Within PBE0-D3(BJ), the gas-phase reaction GeF3(OH) → GeF3 + OH (remark: not checked against measurements) is found to have a BDE_298 of 416.6 kJ mol⁻¹ and a ΔrS(298 K, 1 bar) of 146 J/(mol K).

the gas-phase reaction Zn(iPr-fmd)2 → Zn(iPr-fmd) + iPr-fmd (iPr-fmd: N,N'-diisopropylformamidinato) was studied in PBE0-D3(BJ) (remark: not checked against measurements), where its BDE_298 equals 357.7 kJ mol⁻¹ and its ΔrS(298 K, 1 bar) equals 217 J/(mol K).